With HSE06 ΔSCF on r²SCAN geometries, we obtain for a Zn atom (neighbours O at 1.92, 1.99, 2.06 and 2.27 Å; nearest metal Ga at 2.84 Å; 2.79 Å from the defect) at interstitial H (charge +1; as a hydroxyl; nearest metals Zn at 2.3 Å, Zn at 2.5 Å, Ga at 2.6 Å, Zn at 2.8 Å and Ga at 2.9 Å) in a-GaZnO (Ga:Zn = 1:2) (remark: not checked against measurements; a learned potential made the glass; includes a lasting rearrangement of the glass; without the cell's charged background, about 0.2 eV higher per unit of positive charge) a ΔBE(Zn 2p) relative to the Zn mean in the defect-free film of 0.47 eV.
Calculations on an O atom (of a hydroxyl; neighbours In at 2.24 Å (which has 5 O), In at 2.33 Å (6 O), In at 2.34 Å (6 O); H at 0.971 Å; 0.97 Å from the defect) at interstitial H (charge -1; as a hydroxyl; nearest metals In at 2.5 Å, In at 2.6 Å, In at 2.6 Å, In at 2.7 Å and In at 3.0 Å) in amorphous In2O3 with HSE06 ΔSCF on r²SCAN geometries (remark: a learned potential made the glass; it may ionize in a larger cell; metals trap two of the electrons, and in HSE06 such forms are almost never as stable as charge +1; includes a lasting rearrangement of the glass; without the cell's charged background, about 0.2 eV higher per unit of positive charge) yield a ΔBE(O 1s) relative to the O mean in the defect-free film of 1.60 eV.
Calculations on a rearranged form of fluorinated α-Al2O3(1-102), with terminal F and bridging F, after replacing 4.9 O per nm² by 2 F each (1.22 nm² cell) with HSE06//r²SCAN+rVV10 (remark: a rebuilt layer, which a real surface needn't reach) yield a change in the vacuum level from the unmodified surface, with potentials aligned deep in the slab of 0.96 eV.
With optB86b-vdW on r²SCAN geometries, we obtain for V impurity in W2C in No. 162 (rich limits set by the pure elements or spontaneous vacancies, ignoring other compounds) (remark: not checked against measurements) an equilibrium activation energy for diffusion by the interstitial mechanism, relative to its most stable site (W-rich limit) of 5.96 eV and an equilibrium activation energy for diffusion by the interstitial mechanism, relative to its most stable site (C-rich limit) of 6.04 eV.
Calculations on the aqueous cleavage of the Si-N bond of SiF3-N(SiH3)2 (a cluster model of silicon nitride) by water (helped by acetic acid) (3 further explicit waters, etchant at 1 mol/L, associative path) with B3LYP-D4/C-PCM (remark: this method missed its lab check; ωB97M-V's Si-N barriers are far below those from measured etch rates) yield a ΔG(lower → upper point) at T = 25 °C using the barrier-determining pair from ωB97M-V of 40.1 kJ mol⁻¹.
With transition-state theory with Eckart tunneling on ωB97M-V//ωB97X-D3(BJ), we obtain for the gas-phase reaction between Al(CH3)2Cl and NH2 yielding Al(CH2)(CH3)Cl and NH3 by abstraction (remark: overstated, as the saddle lies below the reactants) a log₁₀ of the second-order rate constant (cm³ molecule⁻¹ s⁻¹) in the infinite-pressure limit at 100 °C of -10.0, a log₁₀ of the second-order rate constant (cm³ molecule⁻¹ s⁻¹) in the infinite-pressure limit at 200 °C of -10.6, a log₁₀ of the second-order rate constant (cm³ molecule⁻¹ s⁻¹) in the infinite-pressure limit at 300 °C of -11.0 and a log₁₀ of the second-order rate constant (cm³ molecule⁻¹ s⁻¹) in the infinite-pressure limit at 400 °C of -11.3.
With PBEsol on r²SCAN+rVV10 geometries, we obtain for Ruddlesden-Popper Ba4Ti3O10 ((001) film at +2% biaxial strain, space group Fmm2, the ideal Ruddlesden-Popper cell's axes a ≤ b) (remark: not checked against measurements) a mean Born dynamical charge of barium in the a direction of 2.75 e, an average Z*bb(Ba) of 2.75 e, a site-averaged BEC of Ba along c of 2.84 e, a mean Born dynamical charge of titanium in the a direction of 5.49 e, an average Z*bb(Ti) of 5.49 e and a site-averaged BEC of Ti along c of 5.87 e.
Calculations on inward diffusion of B at the Ni-terminated δ-Ni2Si(100) surface (axes b < a < c, 1.9 B atoms/nm², from its most stable site up to 2.15 Å deep to that 2.15 to 4.3 Å deep) with rev-vdW-DF2 (remark: not checked against measurements; a whole plane shifted sideways, so it may depend on the slab's size) yield an overall barrier height excluding zero-point energy of 2.19 eV, a ΔZPE‡ of 0 eV and a pre-exponential factor at 300 °C of 5.4e+12 s⁻¹.
With harmonic transition-state theory on optB88-vdW//rev-vdW-DF2, we obtain for the reaction Ta((CH3)3CN)* → Ta* + (CH3)3CN* on Al-terminated Al3Ta(110) precovered with 17.2 Al per nm² (1.4 nm² cell) (remark: the same calculation in rev-vdW-DF2 missed its lab check on clean surfaces' barriers; the surface itself rearranges; an adsorbed state may be short-lived; the barrier may be far too high, as the path may not begin at the reactant's lowest pose; a lower path, on which other bonds change too, may exist; only an estimate, as no saddle converged) a log10(k_rev/s⁻¹) at 300 °C, per site at unit coverages of -5.3.
With r²SCAN+rVV10, we obtain for the reaction In-O + H2S → In-SH + H-O of one molecule with one In-O bond in vitreous InGaZnO4 (at one 2.12 Å bond picked as typical, with the attacked In bonded to 5 O, and the leaving O to 4 In at angles of 90°, 99° and 117° to the bond, with the molecule beside it, before it reacts) (remark: a learned potential made the glass; other bonds change too) an In···O separation of the attacked centre and the leaving atom of 2.13 angstrom, a distance from the molecule-derived S to the attacked In site of 3.25 angstrom, a S–H distance (S from the molecule, H the transferred atom) of 1.36 angstrom and a distance between the leaving O and the transferred H of 2.63 angstrom.
With r²SCAN on r²SCAN+rVV10 geometries, we obtain for a C atom (in C2H5OSb; bonded to 2 H, O and C) of the adsorbed product of the step O-Sb(OEt)2* + H → O-Sb(OEt)* + EtOH (earlier: Sb(OEt)3 binds at O-H and loses OEt as EtOH) on silanol-terminated SiO2 (α-cristobalite, (101) face) with 4.9 single ≡Si–OH sites per nm² (coverage 0.61 per nm²) (remark: the product may have lower forms) a Bader effective charge of carbon in the ground state of 0.60 e.
With HSE06 on r²SCAN geometries, we obtain for an O atom (bonded to 3 In; 3.94 Å from the defect) at interstitial H (charge -1; as H on metal; nearest metals In at 1.9 Å, In at 2.2 Å, Ga at 2.8 Å, Zn at 2.9 Å and In at 2.9 Å) in non-crystalline In–Ga–Zn oxide with [In]:[Ga]:[Zn] = 3:1:1 (remark: such values missed their lab check; a learned potential made the glass; usually not the lowest form at this charge) a ¹⁷O C_Q of 4.06 MHz.